At the r2SCAN+rVV10 level, triclinic Ag2InBSe4 (space group P1, no. 1) (spin polarisation off) shows a calculated density of 5.97 g/cc and an atomization energy per atom of 3.57 eV/atom.
According to r2SCAN, orthorhombic HfTiP (space group Pnma, no. 62) has a calculated density of 8.87 g/cc, a signed distance to the hull of all other phases (positive above) of -83 meV atom⁻¹, an atomization energy per atom of 6.02 eV/atom and an electronic DOS g(E_F) of 0.72 per eV per atom.
At the PBEsol level, tetragonal Sr2Cu6P5 (space group I4/mmm, no. 139) shows a calculated density of 5.93 g/cc, a signed distance to the hull of all other phases (positive above) of 3 meV atom⁻¹ and an electronic DOS g(E_F) of 0.20 per eV per atom.
According to r2SCAN, CsCl-type MnNi has a calculated density of 7.58 g/cc, a signed distance to the hull of all other phases (positive above) of -66 meV atom⁻¹, an atomization energy per atom of 4.22 eV/atom and an electronic DOS g(E_F) of 0.50 per eV per atom.